Task: estimate the PBE+D3 result for rock-salt silver monochloride (space group Fm-3m).
Answer: bulk modulus 49 GPa
When it is measured, the bulk modulus is 44.17 GPa (rock salt, single crystal, from stiffness constants).

Q: What does MACE-MPA-0 (machine-learned potential) give for TaZrC (space group P3m1)?
A: The bulk modulus is 158 GPa.

Task: estimate the PET-OMAD-S+D3(BJ) (machine-learned potential) result for shcherbinaite (vanadia).
Answer: bulk modulus 81 GPa
When V2O5 (Pmmn) is measured, the bulk modulus is 50 GPa.

Task: estimate the GFN1-xTB (tight binding) result for Co3PdSi4 (space group R3).
Answer: bulk modulus 163 GPa